{"formula": "L12 Ir3Ti", "case": "at 2 GPa", "xc": "AM05", "near-Fermi-level density of states (DOS, window half-width ≈ 0.2 eV) [states/eV per atom]": 0.687, "mean magnitude of the group velocity on the Fermi surface [10⁵ m/s]": 4.819}
{"formula": "YCu", "sg": "Cmcm", "xc": "LDA (VWN)", "near-Fermi-level density of states (DOS, window half-width ≈ 0.2 eV) [states/eV per atom]": 0.827, "mean magnitude of the group velocity on the Fermi surface [10⁵ m/s]": 3.134}
{"formula": "V2Zr", "sg": "P6/mmm", "xc": "DFT-LDA", "near-Fermi-level density of states (DOS, window half-width ≈ 0.2 eV) [states/eV per atom]": 1.628}
{"formula": "FeCo4Al5", "sg": "P4/mmm", "xc": "r²SCAN", "near-Fermi-level density of states (DOS, window half-width ≈ 0.2 eV) [states/eV per atom]": 0.356, "spin polarization P close to the Fermi level [%]": -28.19, "maximum local spin moment [μ_B]": 0.499}